Simulation summary

[DFT (PBEsol)] Ga4Ni3 [C2/m], (001) surface, 4.6 Å film: D(E) averaged from about 0.2 eV below to about 0.2 eV above E_F = 0.560 states/eV per atom
[revPBE+SOC] Pt [Fm-3m]: D(E) averaged from about 0.2 eV below to about 0.2 eV above E_F = 1.625 states/eV per atom, ⟨v_F⟩ = 3.784 10⁵ m/s
[DFT (PBEsol)] W [Pm-3n]: D(E) averaged from about 0.2 eV below to about 0.2 eV above E_F = 0.300 states/eV per atom
[rev-vdW-DF2] merenskyite (PdTe2), (10-10) surface, 10.6 Å film (remark: doubtful): D(E) averaged from about 0.2 eV below to about 0.2 eV above E_F = 0.328 states/eV per atom
[DFT-LDA] Al2Cu [P-3m1]: D(E) averaged from about 0.2 eV below to about 0.2 eV above E_F = 0.226 states/eV per atom, ⟨v_F⟩ = 10.64 10⁵ m/s
[DFT (r2SCAN)] AlI2Pd5 [I4/mmm], nanosheet, 2 layers: D(E) averaged from about 0.2 eV below to about 0.2 eV above E_F = 0.394 states/eV per atom
[DFT (PBEsol)] CoNi2Si6 [Immm], (001) surface, 11.3 Å film: D(E) averaged from about 0.2 eV below to about 0.2 eV above E_F = 0.210 states/eV per atom
[rSCAN] NiSi [Pmmn], (110) surface, 8.9 Å film: D(E) averaged from about 0.2 eV below to about 0.2 eV above E_F = 0.244 states/eV per atom
[DFT (r2SCAN)] CoPW [Pnma], (001) surface, 13.4 Å film: D(E) averaged from about 0.2 eV below to about 0.2 eV above E_F = 0.619 states/eV per atom
[WC] ordered W0.4Mo0.6 [C2/m]: D(E) averaged from about 0.2 eV below to about 0.2 eV above E_F = 0.577 states/eV per atom
[PW91] GeIrRhZn [F-43m], (110) surface, 6.5 Å film: D(E) averaged from about 0.2 eV below to about 0.2 eV above E_F = 0.550 states/eV per atom
[DFT (PBEsol)] TiNbO4 [I-4m2]: D(E) averaged from about 0.2 eV below to about 0.2 eV above E_F = 0.629 states/eV per atom, spin polarisation near the Fermi level = 51.68 %, highest spin moment of any atom = 0.348 μ_B
[DFT (PBEsol)] PdNiSi2 [Pmn21]: D(E) averaged from about 0.2 eV below to about 0.2 eV above E_F = 0.266 states/eV per atom
[DFT (PBEsol)] GeMgMn [P4/nmm], (001) surface, 12.9 Å film: D(E) averaged from about 0.2 eV below to about 0.2 eV above E_F = 0.553 states/eV per atom, highest spin moment of any atom = 2.061 μ_B
[RPBE] Al2CoRu [P4/mmm]: D(E) averaged from about 0.2 eV below to about 0.2 eV above E_F = 0.548 states/eV per atom, ⟨v_F⟩ = 3.953 10⁵ m/s
[DFT (PBEsol)] Ta2C, (10-10) film, about 8 Å thick, with V for the outermost Ta: D(E) averaged from about 0.2 eV below to about 0.2 eV above E_F = 0.727 states/eV per atom, spin polarisation near the Fermi level = 15.89 %
[DFT (PBEsol)] MoP [P63/mmc], (11-20) surface, 4.8 Å film: D(E) averaged from about 0.2 eV below to about 0.2 eV above E_F = 0.658 states/eV per atom
[DFT (PBE)] Ge3Ni2 [P-3m1]: D(E) averaged from about 0.2 eV below to about 0.2 eV above E_F = 0.547 states/eV per atom, second-order elastic constant C11 = 136.9 GPa, second-order elastic constant C12 = 112.2 GPa, second-order elastic constant C13 = 103.4 GPa, second-order elastic constant C33 = 105.7 GPa, second-order elastic constant C44 = 13.75 GPa
[BLYP] CNNbW [P3m1]: D(E) averaged from about 0.2 eV below to about 0.2 eV above E_F = 0.151 states/eV per atom, ⟨v_F⟩ = 3.415 10⁵ m/s
[DFT-LDA] GeSe2 [P-3m1], nanosheet, 4 layers: D(E) averaged from about 0.2 eV below to about 0.2 eV above E_F = 0.325 states/eV per atom
[DFT (PBEsol)] NbRh [P4/mmm], (110) surface, 4.0 Å film: D(E) averaged from about 0.2 eV below to about 0.2 eV above E_F = 1.207 states/eV per atom
[PBEsol+D3(BJ)] GaIn2S3Se [P3m1]: D(E) averaged from about 0.2 eV below to about 0.2 eV above E_F = 0.410 states/eV per atom
[DFT-LDA] dhcp Al [P6_3/mmc], (10-10) surface, 9.9 Å film (remark: doubtful): D(E) averaged from about 0.2 eV below to about 0.2 eV above E_F = 0.510 states/eV per atom
[DFT (PBE)] Ag, thin (111)-oriented layer, about 9 Å thick, with Pd for the outermost Ag: D(E) averaged from about 0.2 eV below to about 0.2 eV above E_F = 0.536 states/eV per atom